cubic Ba1 H6 Ni1 Rb1 (F-43m, cubic) / r2SCAN / magnetization M: 0.00 μB per atom
trigonal S1 Te1 Ti1 (P-3m1, trigonal) / vdW-DF3-opt2 / magnetization M: 0.00 μB per atom
tetragonal Cl4 Hg1 Sr1 (I4_1/a, tetragonal) / r2SCAN+rVV10 / magnetization M: 0.00 μB per atom
trigonal C2 O2 Pt3 (P-31m, trigonal) / PBEsol / magnetization M: 0.00 μB per atom